crystal & system & method & remark & length of the shortest adsorbate-to-surface F-Ta bond [Å] & largest change in C–F bond distance upon adsorption [Å] & largest change in C–H bond distance upon adsorption [Å] \\
\hline
CH2F2 adsorbate on a distorted, bare cubic TaN(100) slab & not dissociated, surface concentration 0.65E14 cm-2 & r²SCAN+rVV10 & the thin slab distorts; the surface is metastable, as it has a lower form & 2.52 & 0.019 & -0.005 \\